PBE predicts that SiGe3O8 (#156) has a formation energy of -1.72 eV per atom.
PBEsol gives Ta2MoSi6 (#21) a formation energy of -0.57 eV per atom.
PET-OMat-S (machine-learned potential) predicts that Mg3Pt2Al (Fd-3m) has a formation energy of -0.81 eV per atom.
PBE+D3(BJ) predicts that Cs2SnBr3I3 (Fmm2) (remark: doubtful: it includes the strain energy of another functional's geometry) has a formation energy of -1.39 eV per atom.
r2SCAN gives In4Ga2As3P3 (P1) a formation energy of -0.39 eV per atom.
PET-OMat-S (machine-learned potential) predicts that HfTiMo2Si4 (C2/m) has a formation energy of -0.36 eV per atom.
PET-OMat-S (machine-learned potential) predicts that Sn3GeTe4 (#160) has a formation energy of -0.24 eV per atom.
PET-MAD-S 1.6 (machine-learned potential) predicts that ScInN2 (#166) has a formation energy of -1.08 eV per atom.
BLYP predicts that ZnBi2O6 (Pmn21) (remark: doubtful: it includes the strain energy of another functional's geometry) has a formation energy of -0.74 eV per atom.
r²SCAN+D3(BJ) gives Bi2Sb4Se6Te3 (#12) a formation energy of -0.25 eV per atom.
WC predicts that Li8SeS3 (#221) has a formation energy of -1.37 eV per atom.
PBE+D3 gives a two-dimensional structure of CuSnO2 (#99) (1-layer-thick film) (remark: doubtful: it includes the strain energy of another functional's geometry) a formation energy of -0.76 eV per atom.
When La2Al2O6 (R-3c) is measured, the formation enthalpy is -3588 kJ/mol (298 K). LDA predicts that LaAlO3 (#140) (remark: doubtful: it includes the strain energy of another functional's geometry) has a formation energy of -3.64 eV per atom.
In experiments on Ag2O3 (Fdd2), the formation enthalpy is 33.9 kJ/mol (298 K). PBE gives Ag2O3 (#43) a formation energy of 0.03 eV per atom.
In the lab, HfN (Fm-3m) shows a formation enthalpy of -88.2 kcal/mol (B1, 298 K). PET-MAD-S 1.6 (machine-learned potential) predicts that delta-HfN has a formation energy of -1.91 eV per atom.
SevenNet-l3i5 (machine-learned potential) gives Zr2SnGeO8 (P2/m) a formation energy of -2.42 eV per atom.